DFT results

Within r²SCAN, rhombohedral Ca-La-Rh compound Ca$_2$La$_2$Rh$_3$ in R$\bar{3}$m, #166 is found to have a resistivity–mean free path product along the worst axis of 58.0 ×10⁻¹⁶ Ω m². Within r²SCAN, rhombohedral barium gold indium silicide Ba$_2$Au$_6$InSi in R$\bar{3}$m, #166 is found to have a magnitude of the In quadrupole coupling constant of 133 MHz, a frequency of the uppermost In NQR line of 22.1 MHz, an electric field gradient V$_{zz}$ at Si of 1.88 ×10²¹ V/m² and a Si-site field-gradient asymmetry parameter of 0.00.